Calculated properties

| Crystal | System | Functional | Remark | Result |
|---|---|---|---|---|
| Al(111)/w-Al0.67Sc0.33N(0001)/Al(111) capacitor in short circuit | 8 cation planes thick, ordered alloy with zigzag chains of the rarer cation, fcc Al strained to fit the film, abrupt single-domain model, with 1/3 O added for each outermost cation at its top interface, polarized away from the top interface | LDA on r2SCAN+rVV10 geometries | not checked against measurements; an electrode reconstructed; an electrode reconstructed in the reference capacitor; includes any change in the interface's reconstruction | energy of the oxidized interface relative to the stoichiometric one (uncorrected, referenced to O2 at 0 K) -4.69 eV per O added |
| clean Mo(110) | reacted GeH4 (split into GeH (on Mo) and 3 × H (on Mo)), 0.89 nm⁻² coverage | r2SCAN on r2SCAN+rVV10 geometries | other products may be lower | Φ (with adsorbate) 4.63 eV |
| amorphous oxide with a metal composition of In:Ga:Zn = 2:1:3 | In atom (bonded to 6 O; 3.52 Å from the defect) at an O vacancy (charge 0; the missing O was bonded to 2 In and 1 Zn; nearest metals Zn at 1.7 Å, In at 1.9 Å, In at 2.1 Å, In at 3.3 Å and Zn at 3.5 Å) | LAK on r2SCAN geometries | such values missed their lab check, which had only other elements; a learned potential made the glass; it may ionize in a larger cell | indium-115 quadrupolar coupling C_Q 142 MHz |
| gaseous Te(NMe2) | name: (dimethylamido)tellurium | PBE0-D3(BJ)//ωB97X-D3(BJ) | not checked against measurements | first vertical ionization energy 7.47 eV; adiabatic ionisation potential (AIP) 7.49 eV; electron affinity at the fixed neutral geometry 1.10 eV; EA_ad 1.53 eV; anion vertical electron detachment energy (VEDE) 1.72 eV |
| solid C9H21O3Sb (SMILES CC(C)[O][Sb]([O]C(C)C)[O]C(C)C) | molecular crystal, space group Pbca, 8 formula units per primitive cell | rev-vdW-DF2 | this method missed its lab check on differences between like compounds; this functional's sublimation energies depend on the pseudopotentials | electronic sublimation energy (no vibrational corrections) 106.7 kJ/mol; sublimation enthalpy at 298 K, estimated as the static lattice energy magnitude minus 2RT 101.7 kJ/mol; intermolecular cohesive energy (molecules fixed in their crystal conformation) 115.8 kJ/mol; molecular relaxation energy (gas-phase minimum minus isolated molecule at its crystal geometry) -9.2 kJ/mol |
| sulfur replacing aluminum at a Σ5 (310)[001] symmetrical tilt boundary in CsCl-structured NiAl | 1.29 solute atoms/nm² | RPBE | not checked against measurements | segregation energy relative to the equivalent site in bulk NiAl (negative if bound), most stable site -1.41 eV |
| wurtzite AlN | Si_i center, defect charge +4, concentration 1e20 cm⁻³, carrier-phonon scattering not included | HSE06 (partly with r2SCAN force constants) + T-matrix and Boltzmann transport | the same calculation in r2SCAN missed its lab check on dopants that give free carriers; the defect's scattering is probably a little low; rough, as an atom is too loosely held to be harmonic | defect contribution to the mean phonon scattering rate at 2 THz 8.7 ns⁻¹; defect contribution to the mean phonon scattering rate at 3 THz 15 ns⁻¹; defect contribution to the mean phonon scattering rate at 4 THz 120 ns⁻¹; defect contribution to the mean phonon scattering rate at 6 THz 160 ns⁻¹; defect contribution to the mean phonon scattering rate at 8 THz 190 ns⁻¹; defect contribution to the mean phonon scattering rate at 12 THz 290 ns⁻¹ |
| Rh(acac) adsorbed on Rh(111) | acac: acetylacetonate | rev-vdW-DF2 | - | sum of net atomic Bader charges over the adsorbate 0.08 e; work function shift on adsorption at 1 adsorbate per 1.01 nm² -1.05 eV; harmonic ν_max of the adsorbate 3044 cm⁻¹ |
| clean W(110) | reaction Ru(tmm)(CO)3 → Ru(tmm)(CO)2* + CO* (Ru(tmm)(CO)3 = tricarbonyl(trimethylenemethane)ruthenium) at a full inhibitor layer of acetic acid (bound by AcOH → C2H3O2* + ½ H2; 7.4 per nm²), less one molecule per cell,, 1.48 nm² of surface per supercell | optB88-vdW//r2SCAN+rVV10 | not checked against measurements; a lower path may exist; an unconfirmed saddle; the inhibitors move aside, over an unknown barrier | transition-state energy relative to the separated reactants 1.92 eV; transition-state energy relative to the adsorbed state 2.33 eV; ΔE_TS, inhibited minus uninhibited surface, each at its best site 6.47 eV |
| Y2O3(111) (bixbyite, hydroxylated, bridging OH: 3.1 nm⁻²) | surface Y atom (bonded to 6 O, and to Cl of the adsorbate; 1.6 Å below the adsorbate-free surface's top heavy atom) beside the adsorbed product of the step O-H* + HfCl4 → O-HfCl3* + HCl, 0.52 nm⁻² coverage | r2SCAN ΔSCF on r2SCAN+rVV10 geometries | its lab check passed, but had no case like this; its calibration, in a metal, may not carry over; the product may have lower forms; less sure for a transition metal in a compound | Y 3d5/2 XPS binding energy referred to the vacuum level of the surface before adsorption and calibrated to a single measured peak 160.16 eV |
| (0001) face of beta-Si3N4 carrying 6.0 OH and 6.0 NH groups per square nanometer | etch step (*N)SiF3 + H2O(g) → *NH + SiF3(OH)(g) (H2O breaking the last Si-N back bond; once the site has reacted with 2 HF), simulation box with 1.50 nm² in-plane area | HSE06-D3(BJ)//r2SCAN+rVV10 | one edge is a state of the slab's back; the surface is metastable, as it has a lower form | computed E_g of the thin slab before reaction, surface states included 5.02 eV; E_HOMO − E_vac of the slab before reaction -7.11 eV; energy of the lowest unoccupied state of the initial slab, referenced to vacuum -2.10 eV; computed post-step slab gap (thin slab, incl. surface states, free of gaseous products) 5.05 eV; E_HOMO of the reacted slab (E_vac = 0, any gas product removed) -6.80 eV; slab LUMO energy vs. vacuum after reaction, with any gas-phase product removed -1.75 eV |
| clean Cu(111) | inhibitor layer of 1-octanethiol (bound by OctSH → C8H17S* + ½ H2), 1.48 nm² of surface per supercell | r2SCAN+rVV10 | this method missed its lab check on layers' densities and losses | incremental reaction energy per molecule from 0 to 0.7 molecules per nm² -2.06 eV; incremental reaction energy per molecule from 0.7 to 1.3 molecules per nm² -2.13 eV; incremental reaction energy per molecule from 1.3 to 2 molecules per nm² -2.07 eV; incremental reaction energy per molecule from 2 to 2.7 molecules per nm² -1.35 eV; incremental reaction energy per molecule from 2.7 to 3.4 molecules per nm² -1.88 eV; incremental reaction energy per molecule from 3.4 to 4 molecules per nm² -2.20 eV |